Relaxed structures from a DFT study of these cases:
- MoF6 adsorbed on a full inhibitor layer of butylphosphonic acid (bound by BuPO3H2 → PC4H10O3* + ½ H2; 5.9 per nm²) on bare Mo(110)
- the reaction MoF6 → MoF4* + F* + F* at a full inhibitor layer of butylphosphonic acid (bound by BuPO3H2 → PC4H10O3* + ½ H2; 5.9 per nm²) on bare Mo(110)
- the reaction [C4H9O3P]H* + MoF6 → [C4H9O3P]MoF5* + HF at a full inhibitor layer of butylphosphonic acid (bound by BuPO3H2 → PC4H10O3* + ½ H2; 5.9 per nm²) on bare Mo(110)
- the reaction MoF6 → MoF5* + F* at a full inhibitor layer of butylphosphonic acid (bound by BuPO3H2 → PC4H10O3* + ½ H2; 5.9 per nm²) on bare Mo(110)
- MoF6 adsorbed on a full inhibitor layer of butylphosphonic acid (bound by BuPO3H2 → PC4H10O3* + ½ H2; 5.9 per nm²), less one molecule per cell, on bare Mo(110)
- the reaction [C4H9O3P]H* + MoF6 → [C4H9O3P]MoF5* + HF at a full inhibitor layer of butylphosphonic acid (bound by BuPO3H2 → PC4H10O3* + ½ H2; 5.9 per nm²), less one molecule per cell, on bare Mo(110)
- the reaction MoF6 → MoF4* + F* + F* at a full inhibitor layer of butylphosphonic acid (bound by BuPO3H2 → PC4H10O3* + ½ H2; 5.9 per nm²), less one molecule per cell, on bare Mo(110)

They can include metastable forms and reference structures, such as a clean host or a free molecule. Learned potentials proposed many of the starting structures, and made any amorphous part.

A slab (C32F6H80Mo89O24P8, net moment 0.9 μB), relaxed in r2SCAN+rVV10 with the first 44 atoms held:
239
Lattice="12.9631 0 0 -6.1003 11.8623 0 0 0 32.5" pbc="T T F"
Mo 6.482 0 6
Mo 9.15 0.539 6
Mo 11.819 1.078 6
Mo 1.525 1.618 6
Mo 4.194 2.157 6
Mo 6.863 2.696 6
Mo 9.532 3.235 6
Mo -0.762 3.774 6
Mo 1.906 4.314 6
Mo 4.575 4.853 6
Mo 7.244 5.392 6
Mo -3.05 5.931 6
Mo -0.381 6.47 6
Mo 2.288 7.01 6
Mo 4.957 7.549 6
Mo 7.625 8.088 6
Mo -2.669 8.627 6
Mo 0 9.166 6
Mo 2.669 9.706 6
Mo 5.338 10.245 6
Mo -4.957 10.784 6
Mo -2.288 11.323 6
Mo 0 0 8.223
Mo 2.669 0.539 8.223
Mo 5.338 1.078 8.223
Mo 8.007 1.618 8.223
Mo 10.676 2.157 8.223
Mo 0.381 2.696 8.223
Mo 3.05 3.235 8.223
Mo 5.719 3.774 8.223
Mo 8.388 4.314 8.223
Mo -1.906 4.853 8.223
Mo 0.763 5.392 8.223
Mo 3.431 5.931 8.223
Mo 6.1 6.47 8.223
Mo 8.769 7.01 8.223
Mo -1.525 7.549 8.223
Mo 1.144 8.088 8.223
Mo 3.813 8.627 8.223
Mo 6.482 9.166 8.223
Mo -3.813 9.706 8.223
Mo -1.144 10.245 8.223
Mo 1.525 10.784 8.223
Mo 4.194 11.323 8.223
Mo 4.197 2.155 10.444
Mo 4.573 4.857 10.426
Mo 7.247 5.37 10.443
Mo 2.285 7.003 10.434
Mo 4.953 7.551 10.45
Mo 7.631 8.097 10.424
Mo -2.664 8.62 10.429
Mo 5.349 10.254 10.446
Mo -4.953 10.799 10.448
Mo -2.282 11.334 10.437
Mo 6.495 0.004 10.485
Mo 9.159 0.531 10.499
Mo 11.814 1.086 10.464
Mo 1.524 1.615 10.457
Mo 6.877 2.683 10.49
Mo 9.518 3.222 10.489
Mo -0.765 3.764 10.455
Mo 1.891 4.312 10.458
Mo 9.917 5.915 10.466
Mo -0.394 6.469 10.454
Mo -0.001 9.159 10.471
Mo 2.667 9.72 10.465
Mo 5.692 3.846 12.51
Mo 8.79 6.996 12.481
Mo -1.151 10.253 12.526
Mo 2.739 0.6 12.589
Mo 0.422 2.656 12.637
Mo 3.013 3.301 12.578
Mo -1.913 4.872 12.585
Mo 0.737 5.424 12.619
Mo 3.462 5.912 12.573
Mo 6.035 6.498 12.557
Mo 1.137 8.085 12.564
Mo 3.803 8.609 12.588
Mo 6.559 9.128 12.556
Mo -3.862 9.705 12.601
Mo 4.268 11.296 12.634
Mo 5.273 1.077 12.686
Mo 8.046 1.588 12.683
Mo 10.726 2.186 12.694
Mo 8.36 4.314 12.741
Mo 6.873 11.799 12.659
Mo -1.58 7.551 12.758
Mo 1.48 10.766 12.753
O 8.481 5.839 14.39
O 6.411 7.845 14.358
O -1.371 9.035 14.4
O 1.121 9.221 14.523
O 7.951 0.034 14.591
O 7.792 2.884 14.557
O 3.267 4.753 14.589
O -1.994 6.119 14.56
O -3.911 9.928 14.739
O 5.624 1.459 14.781
O 0.584 2.463 14.804
O 0.843 5.405 14.811
O 3.974 8.363 14.789
O 4.269 11.327 14.804
O -5.871 11.584 14.83
O 2.544 0.587 14.898
O 11.01 2.368 14.861
O 5.667 4.003 14.879
H 1.956 1.393 14.964
H 4.677 4.147 15.002
P 6.444 2.651 15.259
P 9.638 6.214 15.344
P -0.185 9.332 15.336
H 3.03 7.429 15.403
P 5.373 8.267 15.418
H -3.632 8.443 15.385
P -4.502 11.194 15.353
H -0.329 11.541 15.397
P 2.184 5.346 15.539
H 5.313 10.411 15.508
H -0.25 4.71 15.636
P 3.012 11.731 15.586
P -0.672 2.61 15.677
H 9.885 1.832 15.751
O 2.579 6.762 16.029
O -3.558 7.629 15.957
O 5.74 9.649 16.018
O -0.389 10.749 15.981
O 9.325 1.224 16.332
O -0.705 4.06 16.257
H -0.411 7.241 16.324
H 9.472 4.151 16.449
H 5.145 6.163 16.466
H 2.396 9.651 16.541
C -0.166 8.227 16.735
H 12.034 0.581 16.837
C 9.655 5.174 16.796
C 5.499 7.145 16.794
H 1.782 3.433 16.915
C 2.778 10.589 16.946
H 4.407 2.275 16.951
C 6.564 2.523 17.027
H 6.576 7.048 16.966
C -0.625 1.585 17.141
C 2.181 4.436 17.073
H -2.276 5.182 17.147
H 0.873 8.159 17.068
H -3.156 10.781 17.142
C -4.214 11.081 17.113
H 7.042 1.558 17.213
H 3.242 4.313 17.311
H 3.806 10.38 17.264
H 0.423 1.521 17.449
H 7.245 3.284 17.411
H 7.793 9.155 17.364
H 1.855 0.208 17.575
H -2.12 8.601 17.586
C 5.17 2.576 17.679
H 7.686 5.411 17.695
H 3.756 7.872 17.859
C -1.079 8.584 17.915
C -5.061 10.094 17.914
H 0.936 11.227 17.892
H 10.534 2.428 18.015
H 4.963 3.615 17.959
H 0.423 5.254 18.013
C 8.739 5.547 17.964
H 6.895 10.501 18.04
C 4.797 7.613 18.071
C 1.487 5.153 18.233
H 8.866 6.606 18.209
C 1.985 11.079 18.158
C 11.516 2.076 18.337
H 1.892 6.166 18.321
H -0.841 9.587 18.281
H 5.286 8.523 18.432
H 8.477 0.185 18.486
H 5.238 0.65 18.621
H -1.115 6.568 18.654
H -0.94 2.928 18.801
H 4.312 5.652 18.789
H 10.851 0.108 18.87
C 5.036 1.689 18.912
H 8.93 3.635 18.934
C -0.893 7.569 19.041
H 1.748 9.101 18.971
H -3.471 9.342 19.12
H 3.996 1.715 19.242
C 9.081 4.691 19.184
C 4.837 6.543 19.153
H 5.876 6.241 19.319
H 0.167 7.548 19.311
C -4.438 9.824 19.271
C 2.081 10.088 19.314
C 11.339 0.961 19.363
H 1.322 3.383 19.443
H 10.153 4.793 19.39
C 1.674 4.412 19.548
H 3.134 9.968 19.597
H 12.324 0.613 19.687
F 1.712 1.194 19.692
H 7.404 8.006 19.679
H 6.999 2.071 19.784
H 2.743 4.331 19.774
H -4.231 10.769 19.765
C 5.939 2.107 20.059
H -2.783 7.631 20.111
C 7.636 8.966 20.154
H 9.511 1.694 20.283
H 7.217 4.889 20.278
H 3.187 7.336 20.309
C -1.723 7.819 20.29
H 0.211 10.658 20.267
H 5.703 3.126 20.375
C 8.287 5.038 20.432
H 6.695 9.48 20.362
C 4.217 7.004 20.462
C 1.265 10.52 20.524
C 10.525 1.398 20.571
H -0.13 5.06 20.562
H -1.625 8.847 20.646
C 0.954 5.084 20.708
H 8.444 6.076 20.729
H 1.254 6.13 20.815
H 5.791 1.46 20.922
H 4.777 7.84 20.886
H 1.631 11.469 20.921
H 11 2.244 21.07
H -1.405 7.155 21.096
H 8.108 8.764 21.117
H 4.199 6.2 21.2
F 3.461 0.021 21.304
H 10.446 0.593 21.304
H 8.584 4.403 21.268
H 1.319 9.781 21.325
F 3.153 2.595 21.467
Mo 1.983 1.134 21.622
H 1.169 4.572 21.644
F -5.318 11.565 21.733
F 0.493 2.25 21.799
F 2.275 1.076 23.465

A slab (C32H80Mo88O24P8), relaxed in r2SCAN+rVV10 with the first 44 atoms held:
232
Lattice="12.9631 0 0 -6.1003 11.8623 0 0 0 30" pbc="T T F"
Mo 6.482 0 6
Mo 9.15 0.539 6
Mo 11.819 1.078 6
Mo 1.525 1.618 6
Mo 4.194 2.157 6
Mo 6.863 2.696 6
Mo 9.532 3.235 6
Mo -0.762 3.774 6
Mo 1.906 4.314 6
Mo 4.575 4.853 6
Mo 7.244 5.392 6
Mo -3.05 5.931 6
Mo -0.381 6.47 6
Mo 2.288 7.01 6
Mo 4.957 7.549 6
Mo 7.625 8.088 6
Mo -2.669 8.627 6
Mo 0 9.166 6
Mo 2.669 9.706 6
Mo 5.338 10.245 6
Mo -4.957 10.784 6
Mo -2.288 11.323 6
Mo 0 0 8.223
Mo 2.669 0.539 8.223
Mo 5.338 1.078 8.223
Mo 8.007 1.618 8.223
Mo 10.676 2.157 8.223
Mo 0.381 2.696 8.223
Mo 3.05 3.235 8.223
Mo 5.719 3.774 8.223
Mo 8.388 4.314 8.223
Mo -1.906 4.853 8.223
Mo 0.763 5.392 8.223
Mo 3.431 5.931 8.223
Mo 6.1 6.47 8.223
Mo 8.769 7.01 8.223
Mo -1.525 7.549 8.223
Mo 1.144 8.088 8.223
Mo 3.813 8.627 8.223
Mo 6.482 9.166 8.223
Mo -3.813 9.706 8.223
Mo -1.144 10.245 8.223
Mo 1.525 10.784 8.223
Mo 4.194 11.323 8.223
Mo 4.575 4.85 10.44
Mo 7.612 8.092 10.424
Mo -2.676 8.613 10.434
Mo 5.337 10.248 10.444
Mo -2.283 11.33 10.434
Mo 9.149 0.543 10.507
Mo 11.817 1.09 10.472
Mo 1.531 1.62 10.455
Mo 4.206 2.169 10.456
Mo 6.871 2.691 10.46
Mo 9.534 3.236 10.464
Mo -0.743 3.77 10.466
Mo 1.906 4.316 10.47
Mo 7.237 5.372 10.452
Mo -3.041 5.931 10.462
Mo -0.379 6.469 10.469
Mo 2.292 7.005 10.452
Mo 4.942 7.544 10.47
Mo 0.003 9.15 10.464
Mo 2.667 9.721 10.473
Mo -4.965 10.786 10.451
Mo 0.39 11.857 10.451
Mo 8.773 7.053 12.506
Mo -1.135 10.21 12.484
Mo 2.743 0.486 12.563
Mo 5.284 1.069 12.616
Mo 8.057 1.617 12.602
Mo 0.439 2.68 12.643
Mo 3.09 3.172 12.6
Mo 5.803 3.813 12.631
Mo 8.34 4.342 12.638
Mo -1.895 4.878 12.567
Mo 3.452 5.906 12.638
Mo 6.01 6.504 12.582
Mo 1.136 8.116 12.589
Mo 3.776 8.666 12.615
Mo 6.542 9.135 12.583
Mo -3.905 9.687 12.574
Mo 4.24 11.335 12.65
Mo 6.839 11.841 12.629
Mo 10.673 2.24 12.687
Mo 0.786 5.438 12.657
Mo -1.574 7.552 12.728
Mo 1.439 10.78 12.75
O 8.471 5.8 14.376
O -3.493 11.017 14.362
O 7.78 0.261 14.49
O 6.316 7.903 14.452
O -1.506 9.031 14.472
O -1.969 6.004 14.565
O 0.986 9.307 14.611
O 5.153 1.206 14.808
O 0.488 2.653 14.833
O 5.977 3.662 14.781
O 3.422 5.605 14.84
O 4.144 11.656 14.775
O 10.927 2.733 14.87
O 0.885 5.677 14.921
O 3.923 8.611 14.868
O -5.904 11.63 14.872
O 3.542 3.135 14.981
H 3.558 4.17 14.962
P 5.024 2.626 15.337
P 9.653 6.13 15.298
H -2.971 8.249 15.291
P -0.327 9.411 15.398
P -4.485 11.516 15.428
P 8.962 0.201 15.479
H 1.62 1.786 15.477
P 5.317 8.445 15.482
H 6.085 10.533 15.495
H -0.656 11.641 15.45
H 9.739 2.17 15.624
H 2.882 7.958 15.618
P -0.755 2.867 15.694
H -0.178 4.927 15.745
P 2.178 5.912 15.69
O -3.441 7.599 15.867
O 2.095 1.041 15.965
O -0.57 10.82 16.025
O 5.809 9.786 16.108
O 9.071 1.618 16.151
O 2.297 7.36 16.231
H 9.554 4.088 16.4
O -0.653 4.279 16.362
H -0.478 7.341 16.49
H -4.632 9.442 16.523
H 2.243 10.026 16.502
H 11.787 0.809 16.745
H 4.917 6.428 16.666
C 9.542 5.118 16.76
C -4.326 10.44 16.84
H 1.934 3.87 16.869
C 5.337 7.401 16.939
C -0.321 8.362 16.857
C 2.634 10.971 16.883
H -3.246 10.402 17.024
C -0.803 1.77 17.111
C 5.255 2.619 17.118
H 7.405 5.202 17.081
H 6.401 7.24 17.137
H 6.302 2.307 17.24
C 2.262 4.871 17.16
H 0.702 8.384 17.231
H 3.667 10.765 17.192
H -2.498 5.264 17.322
H 0.235 1.612 17.415
H 5.214 3.664 17.446
H 3.327 4.793 17.407
H 4.361 0.715 17.58
C 8.327 5.333 17.658
H -2.319 8.581 17.684
H 3.297 2.076 17.837
H 0.779 11.598 17.801
H 6.841 11.015 17.896
C 4.331 1.744 17.955
H 10.317 2.486 17.981
H 8.329 6.358 18.049
H 3.608 8.217 17.952
C -1.281 8.688 18.004
H 0.438 5.499 18.11
C -5.066 10.85 18.111
C 1.83 11.482 18.078
C 4.657 8.006 18.17
C 11.336 2.266 18.298
H -1.141 9.729 18.317
H 8.297 0.608 18.376
H 8.262 3.326 18.401
C 1.488 5.364 18.375
H 5.13 8.965 18.406
H -4.66 11.796 18.486
H -1.202 3.201 18.679
H 1.867 6.345 18.681
C 8.367 4.335 18.814
H -1.132 6.719 18.842
H 7.653 8.828 18.777
H 1.673 9.511 18.92
H 10.902 0.286 19.003
H 4.352 6.1 19.122
H 1.241 3.398 19.203
C -1.021 7.754 19.184
C -4.937 9.777 19.183
H 9.36 4.37 19.276
C 1.954 10.517 19.254
C 11.289 1.228 19.413
C 4.709 1.76 19.431
C 4.744 7.091 19.384
H -3.878 9.619 19.4
H 5.745 1.421 19.542
C 1.581 4.386 19.54
H 6.308 4.571 19.45
H 0.025 7.855 19.495
H 3.008 10.447 19.547
H 5.797 6.94 19.643
H 12.307 1.013 19.756
H 4.686 2.791 19.802
H 2.631 4.263 19.83
C 7.311 4.571 19.879
H -2.357 11.733 19.87
H -2.973 7.753 20.131
H 0.045 10.919 20.201
C 3.781 0.89 20.268
H 2.76 1.283 20.254
H 9.398 1.851 20.27
H 6.219 10.272 20.276
H 7.46 5.535 20.373
H 2.928 7.763 20.365
C -1.934 7.98 20.379
H -0.299 4.917 20.478
C 7.284 10.118 20.467
C 1.108 10.906 20.457
C 10.427 1.666 20.589
H 7.344 3.795 20.646
C 3.99 7.633 20.591
C 0.759 4.833 20.741
H -1.892 9.018 20.722
H 7.473 0.041 20.82
H 4.382 8.608 20.893
H -5.29 11.037 20.912
H 10.805 2.592 21.03
H 1.087 5.812 21.097
H -1.646 7.342 21.217
H 7.381 9.322 21.209
H 4.103 0.832 21.309
H 1.243 10.205 21.283
H 10.402 0.907 21.374
H 4.07 6.961 21.448
H 0.841 4.13 21.572

A slab (C32F6H80Mo89O24P8), relaxed in r2SCAN+rVV10 with the first 44 atoms held:
239
Lattice="12.9631 0 0 -6.1003 11.8623 0 0 0 32.5" pbc="T T F"
Mo 6.482 0 6
Mo 9.15 0.539 6
Mo 11.819 1.078 6
Mo 1.525 1.618 6
Mo 4.194 2.157 6
Mo 6.863 2.696 6
Mo 9.532 3.235 6
Mo -0.762 3.774 6
Mo 1.906 4.314 6
Mo 4.575 4.853 6
Mo 7.244 5.392 6
Mo -3.05 5.931 6
Mo -0.381 6.47 6
Mo 2.288 7.01 6
Mo 4.957 7.549 6
Mo 7.625 8.088 6
Mo -2.669 8.627 6
Mo 0 9.166 6
Mo 2.669 9.706 6
Mo 5.338 10.245 6
Mo -4.957 10.784 6
Mo -2.288 11.323 6
Mo 0 0 8.223
Mo 2.669 0.539 8.223
Mo 5.338 1.078 8.223
Mo 8.007 1.618 8.223
Mo 10.676 2.157 8.223
Mo 0.381 2.696 8.223
Mo 3.05 3.235 8.223
Mo 5.719 3.774 8.223
Mo 8.388 4.314 8.223
Mo -1.906 4.853 8.223
Mo 0.763 5.392 8.223
Mo 3.431 5.931 8.223
Mo 6.1 6.47 8.223
Mo 8.769 7.01 8.223
Mo -1.525 7.549 8.223
Mo 1.144 8.088 8.223
Mo 3.813 8.627 8.223
Mo 6.482 9.166 8.223
Mo -3.813 9.706 8.223
Mo -1.144 10.245 8.223
Mo 1.525 10.784 8.223
Mo 4.194 11.323 8.223
Mo 6.488 0.002 10.442
Mo 6.872 2.712 10.445
Mo 1.9 4.309 10.445
Mo 2.295 7.008 10.45
Mo 7.613 8.097 10.393
Mo -2.674 8.602 10.422
Mo 0.005 9.151 10.445
Mo 2.661 9.713 10.447
Mo 5.335 10.238 10.432
Mo -2.302 11.332 10.448
Mo 9.149 0.539 10.466
Mo 11.819 1.092 10.473
Mo 1.529 1.604 10.453
Mo 4.207 2.157 10.471
Mo 9.551 3.254 10.489
Mo -0.759 3.762 10.507
Mo 4.58 4.859 10.461
Mo 7.241 5.391 10.466
Mo -3.034 5.934 10.474
Mo -0.386 6.459 10.485
Mo 4.949 7.558 10.456
Mo -4.965 10.779 10.46
Mo -1.124 10.199 12.439
Mo 8.035 1.658 12.524
Mo 3.018 3.206 12.549
Mo 8.769 7.054 12.529
Mo 5.3 1.127 12.572
Mo 0.456 2.659 12.638
Mo 8.379 4.333 12.633
Mo 3.391 5.918 12.619
Mo 6.117 6.501 12.566
Mo 1.157 8.146 12.562
Mo 3.807 8.669 12.63
Mo 6.489 9.108 12.639
Mo -3.91 9.658 12.557
Mo 4.179 11.32 12.57
Mo 6.864 11.856 12.587
Mo 2.762 0.437 12.687
Mo 10.616 2.134 12.745
Mo 5.787 3.784 12.695
Mo -1.837 4.807 12.712
Mo 0.796 5.442 12.653
Mo -1.536 7.527 12.72
Mo 1.46 10.807 12.728
F 5.887 5.277 14.213
O 7.709 0.444 14.391
O 8.695 5.949 14.398
O -1.401 9.077 14.398
O 4.142 0.839 14.514
O 1.073 9.407 14.537
O -3.704 10.814 14.459
O 10.206 0.344 14.565
O 5.771 2.658 14.585
O 10.97 3.277 14.585
O -1.82 6.263 14.561
O 6.41 8.551 14.718
O 0.424 2.616 14.808
O 3.361 5.616 14.814
O 3.909 8.75 14.809
O 6.912 11.636 14.791
O 3.298 3.148 14.927
O 0.866 5.791 14.858
H 3.488 4.179 14.995
H -2.827 8.558 15.134
P 4.497 2.164 15.248
H -1.092 11.549 15.168
P -3.153 6.435 15.336
P -0.24 9.52 15.32
P 8.903 0.531 15.373
H 2.886 8.079 15.507
H 5.817 10.95 15.546
P -4.702 11.396 15.475
H 1.417 1.669 15.551
P -0.831 3.057 15.575
P 5.221 8.874 15.613
H -0.086 5.056 15.691
P 2.15 6.026 15.665
O -3.35 7.949 15.711
H 8.442 2.73 15.834
F 7.863 3.914 15.76
O -0.553 10.969 15.789
O 1.879 0.914 16.05
O 8.946 1.87 16.11
O 2.284 7.496 16.116
O 5.356 10.317 16.186
O -0.543 4.388 16.319
F 7.047 6.121 16.383
H 7.909 9.33 16.448
H 2.365 10.269 16.377
H 11.365 1.037 16.572
F 4.974 4.533 16.633
H -0.428 7.583 16.653
C 2.657 11.251 16.752
C 11.854 1.935 16.946
H 9.626 4.665 16.922
H 4.821 6.902 16.855
C -0.203 8.631 16.876
C -4.699 10.274 16.863
H 4.682 0.667 17.011
C 4.751 1.756 16.985
H 1.873 4.088 17.008
C 9.931 5.709 16.982
H -3.629 10.12 17.034
H 5.816 1.989 17.139
C 5.16 7.906 17.115
H 3.678 11.137 17.114
H -0.095 1.64 17.239
C 2.142 5.127 17.21
H -1.955 5.673 17.152
H 0.833 8.644 17.21
Mo 6.724 4.549 17.31
H 6.203 7.809 17.422
H 3.19 5.129 17.516
H 0.731 11.768 17.614
H -2.156 9.125 17.656
H 10.11 2.783 17.898
C 1.781 11.745 17.909
H 2.875 2.039 18.013
H 3.308 8.614 17.987
C -1.112 9.19 17.97
H 0.248 5.766 18.068
H 8.212 6.539 18.059
H -0.894 10.251 18.123
H 6.611 11.052 18.059
H 8.158 0.91 18.157
C 3.926 2.298 18.15
C 11.133 2.515 18.16
H 3.999 3.378 18.218
C 9.291 6.436 18.175
H -3.289 7.457 18.226
C -5.372 10.596 18.202
F 7.783 3.348 18.262
C 1.301 5.7 18.35
C 4.353 8.487 18.275
H -1.325 3.429 18.49
H 4.737 9.48 18.527
H 1.638 6.717 18.577
H 7.398 9.629 18.686
H 1.522 0.629 18.868
H 1.679 9.837 18.903
H 10.655 0.577 18.954
F 5.82 4.767 18.995
H -1.113 7.376 19.118
C 1.957 10.868 19.143
H -3.478 11.147 19.061
H 4.083 6.579 19.233
C -4.53 11.437 19.156
C 11.105 1.513 19.307
H 1.121 3.805 19.341
H 9.431 4.631 19.341
C -0.94 8.442 19.285
H 4.338 0.605 19.414
C 4.461 1.694 19.445
H 3.019 10.831 19.406
H 5.539 1.88 19.499
C 9.564 5.704 19.49
C 4.439 7.579 19.498
H 12.134 1.268 19.593
C 1.44 4.826 19.59
H 0.1 8.527 19.621
H -2.354 5.844 19.783
H 5.491 7.442 19.772
H 2.5 4.754 19.852
H -2.918 8.889 20.04
H 0.088 11.356 20.126
H 9.308 2.278 20.241
C 1.157 11.347 20.343
H 7.597 5.903 20.357
H 2.596 8.224 20.449
C -1.878 8.955 20.366
C 10.337 2.031 20.514
H 7.541 0.503 20.622
H 2.709 2.164 20.641
H -0.424 5.353 20.569
C 8.629 6.162 20.603
H -1.676 10.002 20.604
C -4.968 11.262 20.604
C 3.797 2.261 20.69
C 3.657 8.111 20.69
H 6.936 11.5 20.731
H 4.037 3.32 20.798
C 0.648 5.336 20.784
H 8.682 7.243 20.754
H 10.8 2.939 20.911
H -4.829 10.226 20.924
H 4.025 9.093 21.002
H 0.949 6.352 21.052
H 1.317 10.702 21.21
H 1.704 0.037 21.279
H 10.307 1.292 21.318
H -1.782 8.378 21.288
H 3.735 7.438 21.545
H 4.139 1.746 21.59
H 8.879 5.683 21.552
H 0.799 4.702 21.66
